Computed values

## hydroxylated rutile SnO2(110), with 4.7 terminal OH and 4.7 bridging OH per nm², after adsorbing 3.1 HCl per nm², surface unit cell of 1.29 nm²
r²SCAN+rVV10 results
remark: from a provisional projection; sensitive to the slab's thickness
bond-averaged Cl-Sn ICOHP for added Cl atoms with Sn coordination number 1: -4.80 eV
mean chlorine–tin bond order (ICOBI) for added chlorine bound to 1 Sn: 0.63